Q: What does MACE-MPA-0 (machine-learned potential) give for Co2NiCuAl4 [Pmm2]?
A: The lowest zone-center optical phonon frequency (negative if imaginary) is 69.65 cm-1.

Q: What does DFT (PBEsol) give for Cs5CoSeO2 [P4/mmm]?
A: The total magnetic moment per atom is 0.2 Bohr magnetons per atom.

Task: estimate the DFT (PBEsol) result for Fe3CoPt2Ni2 [Pmmm].
Answer: total magnetic moment per atom 1.5 Bohr magnetons per atom

Q: What does r2SCAN meta-GGA give for CaEuFe4Si4 [Cmmm] (remark: doubtful: it relaxed to a cell whose proportions differ from the given one's by over 8%)?
A: The average volume per atom is 16 Å3/atom.